Q: What does r²SCAN+rVV10 give for the reaction Si-F + H2S → Si-SH + HF of one molecule with one Si-F bond in fluorine-doped silicate glass (SiOF) with 7 at% F (Si36F8O68 supercell) (at one 1.58 Å bond picked as typical, with the attacked Si bonded to F at 1.58, O at 1.60, O at 1.62 and O at 1.62 Å, and the leaving F to 1 Si, in the product) (remark: the glass is a bond-switching model)?
A: The distance of the molecule's sulfur atom from the attacked silicon atom is 2.09 Å.